## otavite (CdCO3) (R-3c)
HSE06 results
calculated direct gap Eg^dir: 5.63 eV
calculated band gap including spin-orbit coupling: 4.75 eV

## orthorhombic Cs2Pd3Se4 (Fmmm)
r²SCANh results
magnetic moment: 0.00 μB/atom